Formula, System, Method, Remark, Lattice thermal conductivity κL at room temperature in the mass-only approximation for defect scattering [W/(m·K)]
4H-SiC, "Au_C defect, 4H, hexagonal carbon site, +1 charge state, defect density 1e20 cm⁻³, electron-phonon scattering neglected, isotropic average", HSE06 (partly with r2SCAN force constants) + T-matrix and Boltzmann transport, "the same calculation in r2SCAN missed its lab check on dopants that give free carriers; from a small supercell, whose images affect the defect strongly", 135